Calculated properties

DFT-HSE06 gives the point defect Siᵢ in aluminium arsenide (remark: a lower state may be missing; a charge may not be stable; the guest may have taken a host atom's site; this method missed its lab check) a trap level Et − Ev (4+/2+) of 0.13 eV, a trap depth Ec − Et (4+/2+) of 1.96 eV, a trap level Et − Ev (1−/2−) of 2.01 eV and a trap depth Ec − Et (1−/2−) of 0.08 eV.